{"compound": "Cu2MoCl6", "space_group": "R-3", "system": "+1.5% biaxial strain in the (0001) plane, other dimensions held", "method": "DFT (LDA)", "density of states within about 0.2 eV of the Fermi level [states/eV per atom]": 0.493, "spin polarisation near the Fermi level [%]": 99.99, "largest spin moment on one atom [μB]": 1.645}
{"compound": "Ir2 Ru3 Si5", "space_group": "C2/m, No. 12", "system": "using the Co3Ir2Si5 cell parameters", "method": "DFT-r2SCAN", "density of states within about 0.2 eV of the Fermi level [states/eV per atom]": 0.315}
{"compound": "HfTi4N5", "space_group": "I4/mmm", "system": "+1.5% uniaxial strain along [110]", "method": "BEEF-vdW", "density of states within about 0.2 eV of the Fermi level [states/eV per atom]": 0.444}
{"compound": "Ag1 Cu4 Ni1 Sn2", "space_group": "Pmm2, No. 25", "method": "DFT (LDA)", "density of states within about 0.2 eV of the Fermi level [states/eV per atom]": 0.362}
{"compound": "Au1 Li1 Pd6", "space_group": "P4/mmm, No. 123", "method": "DFT-PBEsol", "density of states within about 0.2 eV of the Fermi level [states/eV per atom]": 1.006, "shear modulus (Hill average) [GPa]": 52.95, "Young's modulus (Hill average) [GPa]": 143.8, "elastic constant C11 [GPa]": 210.1, "elastic constant C12 [GPa]": 151.3, "elastic constant C13 [GPa]": 146.9}
{"compound": "AgAuNiSn", "space_group": "P3m1", "method": "HISS+SOC", "density of states within about 0.2 eV of the Fermi level [states/eV per atom]": 0.220, "mean Fermi velocity [10⁵ m/s]": 6.127}
{"compound": "Ga1 Pt1 Sc2", "space_group": "P4/mmm, No. 123", "system": "using the Sc2CoGa cell parameters", "method": "DFT-PBEsol", "density of states within about 0.2 eV of the Fermi level [states/eV per atom]": 0.529, "mean Fermi velocity [10⁵ m/s]": 3.989, "Poisson's ratio (Hill average)": 0.367, "longitudinal speed of sound in a polycrystal [km/s]": 4.791, "transverse speed of sound in a polycrystal [km/s]": 2.198, "elastic Debye temperature [K]": 289.7}
{"compound": "NbAlF3", "space_group": "Pm-3m", "system": "on the lattice of NbGaF3", "method": "DFT (LDA)", "density of states within about 0.2 eV of the Fermi level [states/eV per atom]": 1.114}